## Ru(0001) surface with a monolayer of hydrogen adsorbed at fcc hollow sites, O atom (in C4H9O; bonded to C, and to 3 Ru of the surface) of reacted butanal (turned into C4H9O (with H from the slab, on Ru)), coverage 0.99 per nm²
r²SCAN+rVV10 results
remark: other products may be lower
d(O–C): 1.44 Å
shortest adsorbate–surface O–Ru distance: 2.12 Å
maximum bond length r_max(O–Ru_surf): 2.17 Å
vertical position with respect to the top non-H surface atom prior to adsorption: 1.5 Å

## α-cristobalite SiO2(101) with 2.4 OSiMe3 and 2.4 OH per nm², O atom (in CH2O2; bonded to C, and to Si of the surface; accepting an H bond from O) of reacted HCOOH (turned into C2H5O2 (with CH3 from the slab, on Si)), coverage 0.61 per nm²
r²SCAN+rVV10 results
remark: one of several forms of this termination; other products may be lower
d(O–C): 1.44 Å
d(O–Si_surf): 1.66 Å
H···A contact length of the accepted hydrogen bond (D = O): 1.76 Å
vertical position with respect to the top non-H surface atom prior to adsorption: -1.7 Å